Computed values

Crystal, Space group, Case, Method, Remark, Result
amorphous indium gallium zinc oxide with an atomic ratio of In:Ga:Zn = 4:1:1, -, "O atom (bonded to 2 In, 1 Ga and 1 Zn; 2.68 Å from the defect) at interstitial H (charge -1; as H on metal; nearest metals In at 1.8 Å, Zn at 2.1 Å, In at 2.6 Å, Zn at 2.8 Å and In at 3.0 Å)", DFT (r2SCAN), "not checked against measurements; a learned potential made the glass; usually not the lowest form at this charge; without the cell's charged background, about 0.2 eV higher per unit of positive charge; with the core hole its sign may differ", initial-state O 1s core-level shift (CLS) from the mean O binding energy in the defect-free film 0.43 eV; initial-state O 1s core-level binding energy shift relative to the same atom in the defect-free structure 0.04 eV
TiSi2, Fddd, "randomly placed P atoms on Si sites, 2.9 per 100 lattice sites, or 4% of the Si sites, atoms at rest, averaged over directions", PBEsol + Kubo-Greenwood, "not checked against measurements; the extrapolation to zero broadening is over 20% unsure; may be somewhat high, as the method gives the perfect crystal a resistivity too", ρ_res 5.3 μΩ-cm; concentration-normalised residual resistivity of the defects 1.9 μΩ cm per % of sites
monoclinic (P21/c) HfO2 with Mn on 6.25% of the cation sites and compensating vacancies on 3.12% of the O sites, -, "stress-free, one quasi-random Hf30Mn2O62 cell", r2SCAN+rVV10, -, mean Bader charge on Mn atoms 1.52 e; mean Bader charge on Hf atoms 2.72 e; mean Bader charge on O atoms -1.36 e
gas-phase dissociative ionization e⁻ + Ir(acac)(CO) → Ir(CO) + acac⁺ (rearranged) + 2 e⁻, -, acac: acetylacetonato, B2GP-PLYP-D3(BJ)//ωB97X-D3(BJ), not checked against measurements, thermochemical threshold at 0 K 12.02 eV
amorphous In-Ga-Zn oxide (In:Ga:Zn = 1:3:2), -, "O atom (bonded to 1 In and 2 Ga at 1.85 to 2.15 Å), defect-free, quenched sample 3", LAK on r2SCAN geometries, such values missed their lab check; a learned potential made the glass, nuclear quadrupole coupling constant C_Q of ¹⁷O 4.18 MHz
gas-phase reaction Al(CH3CH(CH2)CH3)2I → Al(CH3CH(CH2)CH3)2 + I, -, -, a collision-limit estimate on ωB97M-V//PBE0-D3(BJ) with Lindemann falloff, not checked against measurements, upper-limit log10 k (k in s⁻¹) at 300 °C with 100 Pa of N2 as bath gas -16.8
clean Si(001)-(2×1) under −1.5% biaxial strain, -, "reaction Si2H6(g) → SiH3* + SiH3* (dissociative adsorption; the two halves go to facing atoms of two dimer rows) at whichever two nearby dimer atoms give the lowest path (bare Si and bare Si), surface cell area 2.29 nm²", r2SCAN+rVV10, "a state with two lone dangling bonds may have a lower, spin-polarized form", "product r(Si–Si), min of 2 new bonds 2.34 Å; length after reaction of the longer of the two Si-Si bonds formed 2.35 Å"
amorphous InGaZnO4 of low density (5.24 g/cm³), -, "H atom (of a hydroxyl; nearest O at 0.975 and 1.92 Å; its O has Zn at 2.01 Å (which has 4 O), Zn at 2.06 Å (5 O), In at 2.45 Å (6 O)) at interstitial H (charge -1; as a hydroxyl; nearest metals Ga at 2.4 Å, Zn at 2.5 Å, Zn at 2.5 Å, In at 2.6 Å and In at 3.1 Å)", HSE06 on r2SCAN geometries, "such values missed their lab check, which had only other elements; a learned potential made the glass; metals trap two of the electrons, and in HSE06 such forms are almost never as stable as charge +1; includes a lasting rearrangement of the glass", C_Q (e²qQ/h) of ²H 0.260 MHz; EFG asymmetry parameter η 0.03
reaction ScCp3(g) + 5/2 [AlI3]2(g) + 8 H2(g) → Al3Sc(s) + 2 AlCp(g) + CpH(g) + 15 HI(g), -, -, rev-vdW-DF2, "this method missed its lab check, putting depositions too far uphill", electronic contribution to the reaction energy 18.94 eV; ΔG at 200 °C with each gas at 1 bar 13.51 eV; ΔG at 300 °C with each gas at 1 bar 12.50 eV; ΔG at 400 °C with each gas at 1 bar 11.51 eV
"hydroxylated α-Al2O3(0001), with 15.3 bridging OH per nm²", -, "cell's unreacted O-H bonds (15, held in place) around the step O-H* + HfCl4 → O-HfCl3* + HCl, 1.4 nm² cell", PBEsol Born charges, "not checked against measurements; rough, from few k-points", "pre-reaction IR intensity summed over their stretching modes, with the field perpendicular to the surface 101 km/mol"
(111) face of germanium capped with hydrogen atoms, -, "reaction AsH3(g) + H* → AsH2* + H2(g) (exchange with a surface group; the two bonds swap partners) at a surface Ge atom, surface cell area 1.25 nm²", rev-vdW-DF2//r2SCAN+rVV10, not checked against measurements, "binding energy before reaction (negative if bound) -0.13 eV; reaction energy ΔE, separated reactants → separated products -0.57 eV; pre-desorption reaction energy, from separated reactants to adsorbed products -0.61 eV; energy cost of desorbing the gaseous product from the surface 0.04 eV"
amorphous indium gallium zinc oxide with an atomic ratio of In:Ga:Zn = 3:1:1, -, "O atom (bonded to 3 In and 1 Ga; 3.56 Å from the defect) at interstitial H (charge -1; as a hydroxyl; nearest metals In at 2.7 Å, In at 2.7 Å, In at 3.0 Å, In at 3.3 Å and In at 3.5 Å)", DFT (r2SCAN), "not checked against measurements; a learned potential made the glass; it may ionize in a larger cell; metals trap two of the electrons, and in HSE06 such forms are almost never as stable as charge +1; without the cell's charged background, about 0.2 eV higher per unit of positive charge; with the core hole its sign may differ", initial-state O 1s core-level shift (CLS) from the mean O binding energy in the defect-free film 0.45 eV; initial-state O 1s core-level binding energy shift relative to the same atom in the defect-free structure 0.15 eV
4H-SiC, P63mc, "Al on Si's site next to interstitial H, 4H polytype, charge -1, spin 1/2, on the quasi-cubic site of Si, about Cs symmetry, nucleus: Si with 4 C at 1.89 to 1.91 Å and 1 H at 2.02 Å, 2.02 Å from the atom with the most spin", DD-PBE0 on HSE06 geometries, this charge is never the stable one, integrated spin magnetization in the atom's Voronoi volume 0.016 electrons
fcc iridium, -, relaxed using the r2SCAN functional, HSE06 + Boltzmann transport with a constant relaxation time, the same calculation in r2SCAN missed its lab check on Hall coefficients for a constant mean free path; the mean Hall coefficient's sign depends on the scattering that is assumed, "ordinary RH at 295 K (low-field limit, negative if electron-like) 0.276 ×10⁻¹⁰ m³/C"
transition state in the aqueous cleavage of the Si-H bond of SiH(SiH3)2-H (a cluster model of silicon) by water (helped by H3PO4), -, "3 further explicit waters, etchant at 1 mol/L, direct path with no adduct; at this point: Si-O forms, Si-H breaks and 4 H transfers", B3LYP-D4/C-PCM, -, silicon–hydrogen separation along the bond to the leaving group 1.748 Å; imaginary frequency (absolute value) 916 cm^-1; Si-O distance (forming bond) 1.949 Å; attack angle relative to the bond to the leaving group 176 deg
reaction Ru(Cp)* → Ru* + (Cp)* on Ru(10-15), -, -, optB88-vdW//rev-vdW-DF2, the same calculation in rev-vdW-DF2 missed its lab check, barrier height from the adsorbed reactant to the transition state 1.05 eV
gaseous [ZnMeF]2, -, -, PBE0-D3(BJ), -, "coordination bond length Zn-C, central atom to ligand 1.920 Å; coordination bond length Zn-F, central atom to ligand 1.942 Å; central Zn atomic charge from intrinsic atomic orbitals 1.34 e; Bader charge of the central Zn atom 1.10 e; interatomic distance between the two central atoms 2.974 Å"
"F-covered SiO2(0001) (α-quartz, 9.7 F/nm²)", -, "etch step (*O)SiF3 + HF(g) + HF(g) → *OH + HF(g) + SiF4(g) (HF breaking the last Si-O back bond, with a second HF as the proton's relay; once the site has reacted with 1 HF), 1.44 nm² supercell", HSE06-D3(BJ)//r2SCAN+rVV10 with a CCSD(T) cluster correction, r2SCAN+rVV10 missed its lab check on barriers; a higher saddle may lie on the way; the saddle covers only a later part of the step, ETS (relative to separated reactants) 1.07 eV
Pd_6 cluster on the clean m-HfO2(-111) surface, -, "most stable configuration found, no reaction with the surface", HSE06+D3(BJ)//r2SCAN+rVV10, the same calculation in r2SCAN+rVV10 missed its lab check; rests on an intact structure that is metastable against reacting with the surface, cluster binding energy per atom vs. separated adatoms on the surface (positive = bound) 0.56 eV; binding energy per atom relative to free atoms (positive = bound) 2.48 eV; reaction energy for dissociation into adsorbed fragments of 4 and 2 atoms 1.34 eV
gas-phase dissociation TiCpCl3⁻ → TiCl3⁻ + Cp, -, -, ωB97M-V//ωB97X-D3(BJ), not checked against measurements, energy of dissociation at 0 K 3.18 eV
single Ru adatom on one layer of pseudomorphic Co on Cu(100), -, -, transition-state theory on PBEsol, "not checked against measurements; the adatom is metastable, as it's lower once it enters or rearranges the surface; the added element's arrangement is assumed; the prefactor is assumed, and may be tenfold off", exchange rate per path with a surface atom at 25 °C 3.5e+06 s⁻¹; exchange rate per path with a surface atom at 100 °C 5.3e+07 s⁻¹; exchange rate per path with a surface atom at 250 °C 1.2e+09 s⁻¹; exchange rate per path with a surface atom at 400 °C 6.6e+09 s⁻¹
amorphous indium gallium zinc oxide with an atomic ratio of In:Ga:Zn = 1:3:6, -, "O atom (bonded to 1 Ga and 3 Zn; 3.92 Å from the defect) at interstitial H (charge -1; as H on metal; nearest metals Zn at 1.7 Å, Zn at 1.7 Å, Zn at 2.9 Å, Ga at 3.0 Å and Zn at 3.3 Å)", DFT (r2SCAN), such values missed their lab check; a learned potential made the glass; usually not the lowest form at this charge; includes a lasting rearrangement of the glass, nuclear quadrupole coupling constant C_Q of ¹⁷O 3.12 MHz; EFG asymmetry parameter η 0.67
Cr on free-standing pristine graphene under +4% biaxial strain (tensile), -, -, HSE06+rVV10 on r2SCAN+rVV10 geometries, the same calculation in r2SCAN+rVV10 missed its lab check, "−ΔE_ads at the most stable site, relative to the free atom 0.43 eV; transition-state energy relative to the isolated atom, for passage through the sheet 6.05 eV"
chlorine–antimony neutral-atom pair in isolation, -, energetically lowest electronic state obtained, scalar-relativistic r2SCAN, -, HOMO level at 0.6 Å separation -3.08 eV; HOMO level at 0.7 Å separation -3.57 eV; HOMO level at 0.8 Å separation -3.61 eV; HOMO level at 0.9 Å separation -3.68 eV; HOMO level at 1 Å separation -3.77 eV; HOMO level at 1.1 Å separation -3.83 eV